First-principles data

| Compound | Case | Theory | Remark | Result |
|---|---|---|---|---|
| Al substituting for Si at the coincidence interface of B20 CoSi(001) with Ti-terminated TiN(111) | areal solute density 1/1.15 nm⁻², commensurate 6:15 surface cells, θ = 0°, ε(TiN) = 1.5%, -2.4% | RPBE | the same calculation in r2SCAN missed its lab check; an idealized interface, with no sites tried inside the TiN; the interface was relaxed in a higher electronic state; the conductor would break within itself first | change in ideal work of separation per segregant atom, Rice-Wang thermodynamic model, segregant on the TiN fracture surface (negative if embrittling) 2.31 eV |
| interfacial S at coincident Rh(111)/w-AlN(000-1) (N-terminated) | areal solute density 1/0.75 nm⁻², commensurate 4:3 surface cells, θ = 30°, ε(AlN) = -0.1%, -0.1% | RPBE | the same calculation in r2SCAN missed its lab check; an idealized interface, with no sites tried inside the AlN; includes a transfer of charge that parted faces wouldn't have | change in ideal work of separation per segregant atom, Rice-Wang thermodynamic model, segregant on the AlN fracture surface (negative if embrittling) -0.91 eV |